DFT results

DD-PBE0 on HSE06 geometries gives Zr on Hf's site next to interstitial O in HfO2 in Pca21 (charge -1, spin 1/2, about C1 symmetry) (remark: this charge is never the stable one; the electron may be partly the host's own) a total spin-up minus spin-down population of the Hf atoms of -0.03 electrons, a total spin-up minus spin-down population of the O atoms of 1.00 electrons and a total spin-up minus spin-down population of the Zr atoms of 0.02 electrons.